Simulation summary

- ordered Sr0.5Ca0.5O in R-3m, #166, under biaxial strain of -2% in the (0001) plane: rigid-ion Morse (force field) total energy per atom referenced to zero strain 5.650 meV/atom, half-trace of the in-plane stress tensor (compression negative) -3.072 GPa